Calculated properties

Formula & Symmetry & System & Functional & Result \\
\hline
Ta3Ge4Si2 & C222 & (001) surface, 13.3 Å film & DFT-PBEsol & D(E) averaged from about 0.2 eV below to about 0.2 eV above E_F 0.659 states/eV per atom \\
monoclinic V2MgO6 & C2/m & neutral Mg antisite on the vanadium site, calculated in a cell of 27 atoms & DFT-PBE & average outward displacement of the defect's nearest neighbors 0.164 Å; maximum atomic displacement in the host lattice 0.255 Å \\